First-principles data

Compound	Method	Remark	Eth (thermochemical, 0 K) [eV]
the gas-phase dissociative ionization e⁻ + AlMe2(OH) → AlMe(OH) + CH3⁺ + 2 e⁻	CCSD(T)//ωB97X-D3(BJ)	not checked against measurements	13.34